Calculated properties

formula	symmetry	case	theory	result	lab value
tetragonal PbTiO3	P4mm	-2.25% uniaxial strain along [001]	DFT-PBE	lattice constant a 3.858 Å; lattice constant c 4.653 Å; density 7.265 g/cm³; mean distance to the nearest neighbour 1.995 Å; shortest distance from Ti to its first shell of neighbours 1.749 Å; longest distance from Ti to its first shell of neighbours 1.749 Å	unstrained PbTiO3 (P4mm): density = 7.72 g/cm³ (ceramic); unstrained PbTiO3 (tetragonal perovskite, P4mm): a = 3.902, c = 4.156 Å (single crystal, 298 K, neutron diffraction)
TlBiSe$_2$	R-3m, No. 166	biaxially strained by +2% in the (0001) plane	DFT-PBEsol	lattice constant a 4.322 Å; lattice constant c 21.56 Å; density 8.158 g/cm³; mean distance to the nearest neighbour 3.023 Å; shortest distance from Se to its first shell of neighbours 2.968 Å; longest distance from Se to its first shell of neighbours 3.190 Å	unstrained TlBiSe2 (rhombohedral, R-3m): a = 4.24, c = 22.33 Å (hexagonal axes)